Computed values

Calculations on S on Si's site in HP2-SiS2 in P21/c (site 4e at 0.2 0.13 0.66) with r²SCAN with HSE06 band edges yield a ZPL position for hole capture by a center of charge -1 of 2.34 eV, a relaxation energy for hole capture in charge state -1 of 1.03 eV, a mean phonon energy of the q → q + 1 hole-capture transition with q = -1 of 18 meV, a lower limit on the Huang–Rhys factor for hole capture by a center of charge -1 of 56.9, a classical hole capture barrier (q = -1) of 0.42 eV and a PL band maximum ħω_max for radiative capture of a VBM hole in charge state -1 of 1.31 eV.

With r²SCAN+rVV10 with HSE06 band edges, we obtain for Sc replacing Zr in ZrS2 in P6_3mc (remark: further charges may be stable) a number of unpaired electrons per defect of charge 0 of 1 and a number of unpaired electrons per defect of charge -1 of 0.00.

Calculations on a self-trapped hole (STH) in C6H4N4O3Zn in P2_1/c with r²SCAN+rVV10 yield an energy gain of the trapped state over the delocalized state of 0.55 eV, a level energy relative to the VBM (E − E_VBM) of 1.90 eV and a lattice distortion energy of 1.35 eV.

With HSE06, we obtain for the F–Ge complex (F_{i}–Ge_{Ga}) in wurtzite GaN in P6_3mc a transition level ε(+2/0) measured from the VBM of 0.21 eV and a transition level ε(+2/0) measured down from the CBM of 2.99 eV.

Calculations on an isolated Se impurity in Mo2C in P-31m with r²SCAN (remark: it replaces C; with a chemical potential of -0.34 eV for the replaced atom) yield a solution enthalpy referenced to the pure solute element of 3.14 eV.

Calculations on the Sr–Sn complex (Sr_{Hf}–Sn_{Hf}) in monoclinic HfO2 with r²SCAN (remark: the host may rearrange around Sn_Hf–Sr_Hf(0); the host may rearrange around Sr_Hf(0)) yield an Eb for Sn_{Hf}× + Sr_{Hf}× -> (Sn_{Hf}-Sr_{Hf})× (positive if bound) of 0.37 eV.

Calculations on the (110) face of red lead (Pb3O4) (Pb termination above O) with r²SCAN yield an isotropic part of the surface stress tensor (positive for tension) of 0.1 N/m.

With r²SCAN, we obtain for the (110) surface of Mg5In3 in Fmmm (ending in Mg5In3 over Mg5In3) an isotropic part of the surface stress tensor (positive for tension) of 1.3 N/m.

Calculations on Cu on Mg's site in Cu2MgSnTe4 in I-42m (in the growth that favours it most) with r²SCAN+rVV10 with HSE06 band edges yield an energy of defect formation with the Fermi level at the gap centre of -0.01 eV.

With r²SCAN, we obtain for the B20 OsSi (110) surface (Si termination above OsSi) a vacuum work function of 5.3 eV.

With HSE06, we obtain for diffusion of interstitial N in TiO2 (anatase, q=-1) (remark: this method missed its lab check) a migration energy within the (0 0 1) plane of 2.24 eV.

With HSE06, we obtain for Li replacing Zn in ordered Cd0.8Zn0.2Te in R3m a transition level ε(0/−1) measured from the VBM of 0.06 eV and a transition level ε(0/−1) measured down from the CBM of 1.51 eV.

With HSE06, we obtain for Te on the Cd site in ordered Cd0.5Zn0.5Te in Cm (2a site at (0.24, 0, 0.74)) (remark: further charges may be stable) a transition level ε(+2/+1) measured from the VBM of 0.10 eV, a transition level ε(+2/+1) measured down from the CBM of 1.73 eV, a transition level ε(+1/0) measured from the VBM of 0.39 eV, a transition level ε(+1/0) measured down from the CBM of 1.44 eV, a transition level ε(0/−2) measured from the VBM of 1.47 eV and a transition level ε(0/−2) measured down from the CBM of 0.36 eV.

With r²SCAN, we obtain for dilute F replacing C in 211 MAX phase V2AlC (remark: with a chemical potential of -1.49 eV for the replaced atom) a solution enthalpy referenced to the pure solute element of -0.92 eV.

With r²SCAN+rVV10, we obtain for a random substitutional alloy of Sn0.511Ge0.489Te in Fm-3m (remark: The cell didn't keep the structure that is given, since the atoms of one kind of site moved 0.14 Å together, so its values are those of a distorted form) a mixing enthalpy of 5.1 meV/atom, an interaction parameter Ω of 0.041 eV per shared site, a volumetric mass density of 6.23 g/cc and a relative volume of mixing ΔV_mix/V_Vegard of 3.1 %.

Calculations on the SnIrS (100) surface in P2_1/c (S termination above Ir) with r²SCAN yield an E_CBM − ESS (lowest unoccupied surface state) of 0.16 eV and an isotropic part of the surface stress tensor (positive for tension) of 1.0 N/m.

Calculations on the V7S8 (110) surface in P-1 (2 S termination above V and, on the other side, V termination above 2 S, V, VS2 and 2 V) with r²SCAN yield an avg. surface energy γs of 0.93 J/m^2 and a mean direction-averaged surface stress (tensile positive) of 1.1 N/m.

With r²SCAN, we obtain for HfTi5N5 in C2/m a first-neighbor distance r(Ti–N) of 2.03 Å and a first-neighbor distance r(Hf–N) of 2.16 Å.

Calculations on the Ba2InGa3Al4 (001) surface in P-4m2 (half a layer of Ba termination above Al) with r²SCAN yield a vacuum work function of 2.5 eV.

Calculations on the (010) surface of SrCo2Sn8 in Cccm (ending in half a plane of Sn over 2 Sn and Sn) with r²SCAN yield an avg. surface energy γs of 0.59 J/m^2 and a mean direction-averaged surface stress (tensile positive) of 0.8 N/m.

Calculations on the (011) surface of Cs3HgCl5 in Pnma (ending in Cl over Cl and Cs, from the bulk band edges) with HSE06 yield an E_vac − E_VBM of 7.4 eV.

Calculations on the (001) surface of Na2Ni(SeO4)2·2H2O in P-1 (ending in O2H over H) with r²SCAN+U yield a Δz of surface O (positive away from the slab center) of -0.02 Å and a Δz of surface H (positive away from the slab center) of 0.04 Å.

Calculations on the vacancy–Ti complex (V_{In}–Ti_{In}) in bixbyite In2O3 with HSE06 (remark: shallow levels aren't counted) yield a most negative thermodynamically stable charge state of -2 e.

With r²SCAN+rVV10 with HSE06 band edges, we obtain for F replacing O in ZrMo2O8 in C2/m (Wyckoff 4i, at 0.39 0 0.63 in direct coordinates) (remark: further charges may be stable) a ZPL position for hole capture by a center of charge 0 of 3.01 eV, a relaxation energy for hole capture in charge state 0 of 1.02 eV, a mean phonon energy of the q → q + 1 hole-capture transition with q = 0 of 83 meV, a lower limit on the Huang–Rhys factor for hole capture by a center of charge 0 of 12.3, a classical hole capture barrier (q = 0) of 0.97 eV and a PL band maximum ħω_max for radiative capture of a VBM hole in charge state 0 of 1.99 eV.